Computed values

| crystal | space group | system | method | remark | Cl–Cl separation in the most stable configuration found [Å] |
|---|---|---|---|---|---|
| Cu | Fm3̄m | substitutional Cl-Cl pair on Cu sites, supercell, N_sites = 108 | DFT-r2SCAN | the two sharing one site, which wasn't tried, may be lower | 2.91 |